{"compound": "MnScCl₅", "space_group": "C2/c", "system": "spins up-down-up-down", "method": "LDA+U", "remark": "doubtful: it relaxed to a cell whose proportions differ from the given one's by over 8%", "largest spin moment on one atom [μB]": 4.513, "energy relative to the parallel start [meV per Mn atom]": -2.089}